Simulation summary

- quartz (SiO2) (P3221), As substituting for Si next to a F interstitial, lowest formation energy configuration for each q: HSE06 hybrid DFT (remark: not checked against measurements) P_min (q = 0), lowest principal value of the elastic dipole tensor Pij (P > 0 for expansion) 3.4 eV, P2 (q = 0), elastic dipole tensor eigenvalue with P1 ≤ P2 ≤ P3 (positive for expansion) 4.7 eV, highest principal component of the elastic dipole tensor, P_max (charge state 0, positive for expansion of the host) 9.6 eV
- amorphous multicomponent oxide with In, Ga and Zn cations in a mole ratio of 4:1:1, O atom (bonded to 4 In at 2.13 to 2.29 Å) (the higher in coupling of 2 such), no defects, quench #4: LAK on r2SCAN geometries (remark: such values missed their lab check; a learned potential made the glass) C_Q (e²qQ/h) of ¹⁷O 1.08 MHz
- m-HfO2, Mo substituting for Hf, charge 0, spin 1, about C1 symmetry, nucleus: O with 1 Mo at 2.13 Å and 3 Hf at 2.14 to 2.25 Å, 2.13 Å from the atom with the most spin: PBEsol on HSE06 geometries isotropic ¹⁷O hyperfine constant A_iso 0.07 MHz, axial component of the ¹⁷O hyperfine tensor, (A∥ − A_iso)/2 -2.51 MHz, CQ(¹⁷O) -2.08 MHz, spin density integrated over the atom's Voronoi cell 0.051 electrons
- gas-phase reaction GeCpMe3 → GeCpMe2 + Me: a collision-limit estimate on PBE0-D3(BJ) (remark: not checked against measurements) log10 of an upper bound on the high-pressure rate constant in s⁻¹ at 200 °C -16.8, log10 of an upper bound on the high-pressure rate constant in s⁻¹ at 300 °C -10.6, log10 of an upper bound on the high-pressure rate constant in s⁻¹ at 400 °C -6.3
- In_Si in TaSi2(10-12) (Si termination, depth 4.2 Å): RPBE on rescaled rev-vdW-DF2 geometries (remark: the same calculation in rev-vdW-DF2 missed its lab check on pure metals) formation energy of substitutional In at the Si site relative to InH3(g) − 3/2 H2(g) and Si(s) 0.40 eV
- ZrSi2 (Cmcm), C on Si's site, the 4c Si site whose nearest neighbor is Si at 2.39 Å: LAK + defect scattering theory (remark: not checked against measurements) direction-averaged residual resistivity per atomic percent in the dilute limit 6.48 μΩ cm per at.%
- otherwise clean Si0.75Ge0.25(001)-(2×1) coherently strained to Si (−1.0% strain), reaction Cl* + H* → HCl(g) (recombinative desorption) at neighbouring atoms of two dimers in one row (Si-Cl and Si-H), 2.36 nm² surface cell: r2SCAN+rVV10 (remark: one random arrangement of the alloy; the saddle may be that of another motion) zero-point vibrational energy correction to the barrier height -0.05 eV
- SnO2 (P42/mnm) with As on 6.25% of the Sn sites (1.7×10²¹ cm⁻³), periodic array of neutral dopants, at the undoped r2SCAN lattice, no spin-orbit coupling: HSE06 on r2SCAN geometries (remark: not checked against measurements) number of delocalised electrons contributed per dopant 1, theoretical EC − EV of the undoped host 2.827 eV
- gas-phase reaction Rh(EtCp)(chd) → Rh(cyclo[CH2CHCHCHCHCH]) + EtCpH, EtCpH: 1-ethylcyclopentadiene, chd: 1,3-cyclohexadiene: PBE0-D3(BJ) ν‡ (magnitude of the imaginary frequency) 1504 cm⁻¹, transition-state C–H bond length for the bond being broken 1.371 Å, transition-state Rh–C bond length for the bond being broken 2.818 Å, C-H separation at the saddle point for the nascent bond 1.404 Å
- amorphous InGaZnO4 quenched at 270 K/ps, O atom (neighbours Ga at 1.90 Å (which has 5 O), Ga at 2.04 Å (5 O), In at 2.12 Å (6 O), In at 2.30 Å (6 O)), no defects, quench #7: LAK ΔSCF on r2SCAN geometries (remark: not checked against measurements; a learned potential made the glass) EB(O 1s) − ⟨EB(O 1s, defect-free film)⟩ 0.00 eV
- amorphous In-Zn oxide (In:Zn = 1:3), Zn atom (bonded to 4 O; 2.35 Å from the defect) at interstitial H (charge -1; as a hydroxyl; nearest metals Zn at 2.2 Å, Zn at 2.4 Å, Zn at 2.4 Å, Zn at 2.4 Å and Zn at 2.4 Å): LAK on r2SCAN geometries (remark: such values missed their lab check; a learned potential made the glass; it may ionize in a larger cell; metals trap two of the electrons, and in HSE06 such forms are almost never as stable as charge +1) electric quadrupole interaction constant C_Q(⁶⁷Zn) 28.1 MHz
- alpha-Ge, B interstitial, at the lowest point of the migration energy curve: r2SCAN meta-GGA (remark: a rival form or path lies close; this method missed its lab check) lowest principal value of the force dipole tensor at defect charge q = +1, Fermi level at the top of the valence band (positive when it dilates the crystal) 1.9 eV, middle eigenvalue of the elastic dipole tensor, charge state +1, EF at the valence band maximum (positive for lattice expansion) 7.9 eV, largest principal value of the elastic dipole tensor in charge state +1 with the Fermi level at the VBM (positive for lattice expansion) 15.4 eV